{"formula": "rhombohedral Sc₄AuCuAgCd", "sg": "R3m", "case": "SL with (m, n) = (1, 1)", "xc": "r2SCAN meta-GGA", "formation energy per atom [eV/atom]": -0.44}
{"formula": "monoclinic Y₂Si₃Ge₃", "sg": "C2/m", "case": "SL with (m, n) = (2, 2)", "xc": "r2SCAN meta-GGA", "volume [Å^3/atom]": 19.9}
{"formula": "ZrNbC", "sg": "P-3m1", "case": "2 + 2 superlattice", "xc": "r2SCAN meta-GGA", "volume [Å^3/atom]": 15.6}
{"formula": "orthorhombic BeMgCdSSe₂", "sg": "Pmm2", "case": "SL with (m, n) = (1, 1)", "xc": "optPBE-vdW", "conduction-band effective mass [m_e]": 0.20}
{"formula": "B19 TiAu martensite", "xc": "MS2", "remark": "doubtful: it includes the strain energy of another functional's geometry", "formation energy per atom [eV/atom]": -0.48}
{"formula": "Th2SnPbS6", "sg": "Pm", "case": "1 + 1 superlattice", "xc": "HSE06 hybrid DFT", "computed VBM–CBM gap [eV]": 1.71}
{"formula": "tetragonal LaYC₄", "sg": "P4/mmm", "case": "SL with (m, n) = (1, 1)", "xc": "DFT (PBEsol)", "volume [Å^3/atom]": 15.1}
{"formula": "rhombohedral Ti₃Ag₃Pt₂", "sg": "R3̄m", "case": "SL with (m, n) = (1, 1)", "xc": "MS2", "electronic density of states near the Fermi level (within about 0.4 eV) [states/eV per atom]": 1.024}
{"formula": "orthorhombic MoWIr₂Co₄", "sg": "Amm2", "case": "SL with (m, n) = (1, 1)", "xc": "MACE-MPA-0 (machine-learned potential)", "formation energy per atom [eV/atom]": -0.14}
{"formula": "cubic HfCu₃", "sg": "Pm3̄m", "xc": "PET-OMat-S (machine-learned potential)", "Poisson's ratio ν_H in the Hill approximation": 0.402, "longitudinal sound speed in the polycrystalline material [km s⁻¹]": 3.856, "isotropic aggregate V_S [km s⁻¹]": 1.564, "Debye temperature from elastic constants [K]": 215.0}
{"formula": "CaIrPtGe2", "sg": "P4/nmm", "xc": "HSE12s", "computed VBM–CBM gap [eV]": 0.00}
{"formula": "orthorhombic TiTaMoCo", "sg": "Imm2", "xc": "DFT (PBEsol)", "computed VBM–CBM gap [eV]": 0.00}